formula	symmetry	functional	remark	frequency of the q = 0 transverse optical mode [cm-1]
wolframite-type magnesium tungsten oxide	-	HSE06+D3	the highest polar mode's	909
rock-salt chromium mononitride	-	r2SCANh	-	397
cubic cuprous nitride	-	r2SCAN+rVV10	the highest polar mode's	680
Al2W3O12	Pbcn	RPBE	the highest polar mode's	999